DFT results

crystal  space group  case  theory  remark  ΔE_f [eV]
niobium disulfide (NbS₂)  -  neutral S vacancy (V_S) in a sheet, 36-atom host supercell, S-rich regime  GGA-PBE  -  1.55
magnesium mercury zinc oxide Mg₂HgZnO₄  No. 38  neutral Zn vacancy (V_Zn), 32-atom supercell, referenced to the pure elements  WC  doubtful: it includes the strain energy of another functional's geometry  6.24
half-Heusler YAuSn  -  neutral Sn on the Au site (Sn_Au), 24-atom supercell, referenced to the pure elements  GGA-PBE  -  3.06
InAlPSb  R3m  neutral P vacancy, 28-atom cell, from the pure elements  DFT-LDA  doubtful: it includes the strain energy of another functional's geometry  3.02
NbWS₂Se₂  No. 187  neutral W on the Nb site (W_Nb), 24-atom supercell, referenced to the pure elements  PBE+D3(BJ)  -  0.68
Y2BiO2  I4/mmm  neutral Y vacancy, 25-atom cell, from the pure elements  GGA-PBE  -  6.79
NbWSe₂Te₂  No. 156  neutral W on the Te site (W_Te) (next to 3 W), 24-atom supercell, referenced to the pure elements  optB88-vdW  doubtful: it includes the strain energy of another functional's geometry  3.94
Hf3Ge2  P4/mbm  neutral Hf vacancy (6-fold site), 30-atom cell, Hf-rich  GGA-PBEsol  -  3.42
tin lead telluride SnPbTe₂  No. 129  neutral Pb on the Te site (Pb_Te) (next to 5 Pb and 1 Sn), 32-atom supercell, referenced to the pure elements  r2SCAN meta-GGA  doubtful: it includes the strain energy of another functional's geometry  2.16
Si₄Ge₃C  No. 215  neutral Ge on the C site (Ge_C), 32-atom supercell, referenced to the pure elements  PET-OMat-S (machine-learned potential)  -  -1.39
AuAgTe4  P2/c  neutral Ag vacancy, 24-atom cell, from the pure elements  r2SCAN meta-GGA  -  0.77
molybdenum tungsten sulfide MoW₃S₈  No. 44  neutral S vacancy (V_S) (site 3 of 4), 24-atom supercell, referenced to the pure elements  PBE+D3(BJ)  -  3.40
hexagonal Ta5Si3  P63/mcm  neutral Ta vacancy (8-fold site), 32-atom cell, Ta-rich  MACE-MPA-0 (machine-learned potential)  -  1.55
magnesium zinc oxide Mg₃ZnO₄  No. 187  neutral native Zn interstitial (Znᵢ), 32-atom supercell, referenced to the pure elements  GGA-PBE  -  5.23
Ge₃SiO₈  No. 5  neutral Si on the Ge site (Si_Ge) (site 1 of 2), 24-atom supercell, referenced to the pure elements  PBE+D3(BJ)  doubtful: it includes the strain energy of another functional's geometry  -3.33
magnesium cadmium zinc oxide MgCdZn₄O₆  No. 8  neutral Cd on the Zn site (Cd_Zn) (site 2 of 4), 36-atom supercell, referenced to the pure elements  MACE-MPA-0 (machine-learned potential)  -  0.95
beta-silicon nitride  -  neutral H at an interstitial site (Hᵢ), 28-atom host supercell, N-rich regime  MACE-MPA-0 (machine-learned potential)  -  0.46
NbW2Si6  C222  neutral Si vacancy (next to 3 Nb, 5 Si and 2 W), 36-atom cell, from the pure elements  GGA-PBEsol  -  2.01
BaTi₂As₂O  No. 123  neutral As on the Ti site (As_Ti), 24-atom supercell, referenced to the pure elements  GGA-PBE  doubtful: it includes the strain energy of another functional's geometry  4.25
HfZrGe₂O₈  No. 82  neutral Li at an interstitial site (Liᵢ), 24-atom supercell, referenced to the pure elements  MACE-MPA-0 (machine-learned potential)  -  -0.38
sodium aluminum telluride NaAlTe₂  No. 38  neutral Al on the Na site (Al_Na), 36-atom supercell, referenced to the pure elements  PET-OMat-S (machine-learned potential)  doubtful: it includes the strain energy of another functional's geometry  0.30
lanthanum scandium antimonide LaScSb  No. 139  neutral Sb vacancy (V_Sb), 30-atom supercell, referenced to the pure elements  GGA-PBEsol  -  4.23
sodium antimonide NaSb₂  No. 227  neutral Sb vacancy (V_Sb), 48-atom host supercell, Sb-rich regime  PET-OMAD-S (machine-learned potential)  doubtful: the cell's symmetry or starting geometry may have kept it from a lower structure  0.30
Ga2TeSe  P-6m2  neutral Li interstitial, 32-atom cell, from the pure elements  r2SCAN+D4  doubtful: it includes the strain energy of another functional's geometry  -0.49
SnGe3SSe3  R3m  neutral Sn vacancy, 32-atom cell, from the pure elements  r2SCAN meta-GGA  -  0.51
copper indium aluminum oxide Cu₃In₂AlO₆  No. 12  neutral O vacancy (V_O) (next to 1 Al and 1 Cu), 36-atom supercell, referenced to the pure elements  MACE-MPA-0 (machine-learned potential)  -  4.41
t-selenium  -  neutral F at an interstitial site (Fᵢ), 27-atom supercell, referenced to the pure elements  PBE+rVV10L  doubtful: it includes the strain energy of another functional's geometry  -0.42
Hf3Zr2S3Se7  P3m1  neutral Se vacancy (site 2 of 7), 45-atom cell, from the pure elements  PET-OMat-S (machine-learned potential)  doubtful: it includes the strain energy of another functional's geometry  2.65
rutile-type ZrO2  P42/mnm  neutral N interstitial, 24-atom cell, O-rich  SevenNet-l3i5 (machine-learned potential)  -  4.16
Si₄C₃Ge  No. 38  neutral Ge vacancy (V_Ge), 32-atom supercell, referenced to the pure elements  GGA-PBE  -  -0.82
gallium aluminum phosphide GaAlP₂  No. 8  neutral P vacancy (V_P) (site 2 of 6), 36-atom supercell, referenced to the pure elements  PET-OMat-S (machine-learned potential)  -  3.17
TaWMo  I4mm  neutral Mo-on-W antisite, 27-atom cell, from the pure elements  optB88-vdW  doubtful: it includes the strain energy of another functional's geometry  -0.07